Calculated properties

tetragonal KNa<sub>4</sub>CuO<sub>2</sub>Se (P4/mmm, tetragonal) by HSE06 hybrid DFT -> E<sub>f</sub> -1.16 eV atom⁻¹
trigonal Cd<sub>2</sub>HgSeTe<sub>2</sub> (P3m1, trigonal) by r2SCAN meta-GGA -> E<sub>f</sub> -0.48 eV atom⁻¹
monoclinic ordered SnS<sub>0.5</sub>Te<sub>0.25</sub>Se<sub>0.25</sub> (Pm, monoclinic) by rVV10 -> E<sub>f</sub> -0.47 eV atom⁻¹
cubic ordered Zn<sub>0.25</sub>Hg<sub>0.75</sub>Te (P-43m, cubic) by DFT-LDA -> E<sub>f</sub> -0.21 eV atom⁻¹
chalcopyrite silver aluminum selenide by r2SCAN meta-GGA -> E<sub>f</sub> -0.74 eV atom⁻¹
Mg2LaPd2 (I4/mmm) by rVV10 -> E<sub>f</sub> -0.67 eV atom⁻¹
triclinic ordered Ba<sub>2</sub>SiSe<sub>0.5</sub>S<sub>3.5</sub> (P1, triclinic) by SCAN (remark: doubtful: it includes the strain energy of another functional's geometry) -> E<sub>f</sub> -1.88 eV atom⁻¹
orthorhombic FrCs<sub>3</sub>I<sub>4</sub> (Cmmm, orthorhombic) by r²SCAN+D3(BJ)-ATM -> E<sub>f</sub> -1.94 eV atom⁻¹
monoclinic ordered IrSi<sub>0.5</sub>Ge<sub>1.5</sub> (Pm, monoclinic) by r2SCAN meta-GGA -> E<sub>f</sub> -0.28 eV atom⁻¹
tetragonal ordered Nb<sub>4</sub>Al<sub>0.5</sub>Ga<sub>0.5</sub>Ge (P422, tetragonal) by DFT (PBEsol) -> E<sub>f</sub> -0.35 eV atom⁻¹
tetragonal BaTi<sub>2</sub>Ir<sub>2</sub> (I4/mmm, tetragonal) by HSE06 hybrid DFT -> E<sub>f</sub> -0.60 eV atom⁻¹
tetragonal ordered LiIn<sub>0.5</sub>Al<sub>0.5</sub>Te<sub>2</sub> (I-4, tetragonal) by r2SCAN meta-GGA -> E<sub>f</sub> -0.82 eV atom⁻¹
trigonal SrMgAu<sub>2</sub>Sn<sub>2</sub> (P-3m1, trigonal) by SevenNet-0 (machine-learned potential) -> E<sub>f</sub> -0.56 eV atom⁻¹
triclinic CdIn<sub>2</sub>SeTe<sub>3</sub> (P1, triclinic) by r2SCAN meta-GGA -> E<sub>f</sub> -0.56 eV atom⁻¹
orthorhombic CdBe<sub>2</sub>S<sub>2</sub>Se (C222, orthorhombic) by r2SCAN meta-GGA -> E<sub>f</sub> -0.73 eV atom⁻¹
monoclinic ordered HfTa<sub>0.5</sub>Nb<sub>0.5</sub>S<sub>2</sub>Se<sub>2</sub> (C2/m, monoclinic) by DFT-LDA (remark: doubtful: it includes the strain energy of another functional's geometry) -> E<sub>f</sub> -1.22 eV atom⁻¹